First-principles data

formula, case, theory, remark, proportion of the band due to the named motion [%]
α-cristobalite SiO2(101) with 4.9 single silanols per nm², "band of the twist of CH2 bonded to two C (mixed with the rock of CH3 bonded to C; one mode per cell) at the reacting site before the step O-Ru(EtCp)* + N2H4 → O-Ru(NHNH2)* + EtCpH (earlier: Ru(EtCp)(dmpd) binds at O-H and loses dmpd as Hdmpd; dmpd = 2,4-dimethylpentadienyl), 1.6 nm² cell", r2SCAN+rVV10, -, 55
clean Ir(111) surface, "band of the bend of IrH bonded to 9 Ir (mixed with the rock of GeH3 bonded to Ir; the higher in wavenumber of 2 such; one mode per cell) at the reacting site after the step GeH4 → GeH3* + H*, lateral cell size 1.0 nm²", r2SCAN+rVV10, the product may have lower forms, 51
β-Si3N4(0001) with NH2 and NH coverages of 6.0 and 6.0 nm⁻², "band of the rock of CH3 bonded to N (mixed with the N-C stretch of CH2 bonded to C and N; rock of CH3 bonded to C; the higher in wavenumber of 2 such; one mode per cell) at the reacting site after the step N-Hf(NH2)(NEtMe)2* + NH3 → N-Hf(NH2)2(NEtMe)* + HNEtMe (earlier: Hf(NEtMe)4 binds at N-H and loses NEtMe as HNEtMe, then NH3 replaces the grafted group's NEtMe with NH2, releasing HNEtMe), lateral cell size 1.5 nm²", r2SCAN+rVV10, the product may have lower forms, 41